First-principles data

Q: What does DFT (PBE) give for TbTiGe (space group P4/nmm)?
A: The formation energy per atom is -0.69 eV per atom.

Task: estimate the r2SCAN+U result for tetragonal F6HgU (space group P4_2/m).
Answer: formation energy per atom -3.10 eV per atom

Task: estimate the r2SCAN+U result for triclinic Cl3Co8O17P4 (space group P1).
Answer: formation energy per atom -1.83 eV per atom

Q: What does DFT (r2SCAN) give for orthorhombic Cu2La2O5 (space group Pbam)?
A: The formation energy per atom is -2.39 eV per atom.

Task: estimate the DFT (PBE) result for hexagonal NpRhSn (space group P-62m).
Answer: formation energy per atom -0.41 eV per atom

Q: What does DFT (r2SCAN) give for Sr3Ho4O9 (space group R32)?
A: The formation energy per atom is -3.51 eV per atom.

Task: estimate the DFT (PBE) result for orthorhombic Ir5Ta3 (space group Cmmm).
Answer: formation energy per atom -0.60 eV per atom

Task: estimate the rev-vdW-DF2 result for tetragonal AuKO (space group I4/mmm).
Answer: formation energy per atom -0.94 eV per atom

Q: What does DFT (r2SCAN) give for orthorhombic rubidium hexafluorouranate(IV) (Rb2UF6) (space group Cmcm)?
A: The formation energy per atom is -3.65 eV per atom.

Q: What does DFT (r2SCAN) give for orthorhombic monocalcium aluminate (CaAl2O4) (space group Cmcm)?
A: The formation energy per atom is -3.24 eV per atom.
As measured, CaAl2O4 (amorphous) has a formation enthalpy of -545 kcal/mol (298 K, glass).

Q: What does optB86b-vdW give for cubic InLiPtZr (space group F-43m)?
A: The formation energy per atom is -0.77 eV per atom.

Q: What does DFT (r2SCAN) give for Ba2MgMoO6 (space group P-3m1)?
A: The formation energy per atom is -2.87 eV per atom.

Q: What does r2SCAN+rVV10 give for orthorhombic niobium dioxyfluoride (NbO2F) (space group Pmma)?
A: The formation energy per atom is -3.08 eV per atom.

Task: estimate the r2SCAN0 result for rhombohedral potassium calcium fluoride (KCaF3) (space group R3c).
Answer: formation energy per atom -3.77 eV per atom

Q: What does DFT (r2SCAN) give for orthorhombic MoNb (space group Cmmm)?
A: The formation energy per atom is -0.08 eV per atom.

Task: estimate the r2SCAN+U+rVV10 result for tetragonal Ac2MgO4 (space group I4/mmm).
Answer: formation energy per atom -3.36 eV per atom

Task: estimate the DFT (PBE) result for BaSnAs2 (space group I-42d).
Answer: formation energy per atom -0.59 eV per atom

Task: estimate the r2SCAN+U result for rhombohedral F12Fe3Li4 (space group R-3).
Answer: formation energy per atom -2.86 eV per atom

Task: estimate the r2SCAN+rVV10 result for orthorhombic As2Cl3F3 (space group Pmn2_1).
Answer: formation energy per atom -1.58 eV per atom

Q: What does r2SCAN+rVV10 give for monoclinic C2HoLiN4 (space group C2/m)?
A: The formation energy per atom is -0.88 eV per atom.

Q: What does HSEsol give for CdZnS2 (space group I-42d)?
A: The formation energy per atom is -0.86 eV per atom.

Q: What does r2SCAN+U give for triclinic As2Fe2K2O9 (space group P-1)?
A: The formation energy per atom is -1.70 eV per atom.

Task: estimate the DFT (PBE) result for orthorhombic OsSiTi (space group Ima2).
Answer: formation energy per atom -0.78 eV per atom

Task: estimate the DFT (r2SCAN) result for orthorhombic Na5O8V3 (space group F222).
Answer: formation energy per atom -2.27 eV per atom